AgCu(SO4)2 (C2/m)
functional: DFT (r2SCAN)
slope of ln(magnetic moment) vs. ln(volume): 0.13
B: 54.2 GPa

Cu6NbO8 (I422)
functional: DFT (r2SCAN)
slope of ln(magnetic moment) vs. ln(volume): 1.74
B: 128 GPa

tetragonal Ti4CrRh3 (P4/mmm)
functional: DFT (r2SCAN)
slope of ln(magnetic moment) vs. ln(volume): 6.81
B: 183 GPa

tetragonal Mn2ZnGa (P4/mmm)
functional: DFT (r2SCAN)
slope of ln(magnetic moment) vs. ln(volume): 0.68
B: 89.8 GPa

orthorhombic LaCo8P5 (Pmmn)
functional: DFT (r2SCAN)
slope of ln(magnetic moment) vs. ln(volume): 2.48
B: 183 GPa

orthorhombic LaFe2PN (Cmcm)
functional: DFT (r2SCAN)
slope of ln(magnetic moment) vs. ln(volume): 0.91
B: 130 GPa

tetragonal SrCa2GeN (P4/mmm)
functional: DFT (r2SCAN)
slope of ln(magnetic moment) vs. ln(volume): 1.56
B: 54.8 GPa

CaNi4Ir2 (I4/mmm)
functional: DFT (r2SCAN)
slope of ln(magnetic moment) vs. ln(volume): 11.7
B: 184 GPa